Task: estimate the r2SCAN result for a Zn atom (bonded to 5 O; 3.59 Å from the defect) at interstitial H (charge -1; as H on metal; nearest metals In at 1.8 Å, In at 2.8 Å, Zn at 3.1 Å, Ga at 3.1 Å and Zn at 3.3 Å) in InGaZnO₄ (amorphous, quench rate = 270 K/ps) (remark: such values missed their lab check; a learned potential made the glass; usually not the lowest form at this charge).
Answer: electric quadrupole interaction constant C_Q(⁶⁷Zn) 24.7 MHz and EFG asymmetry parameter η 0.62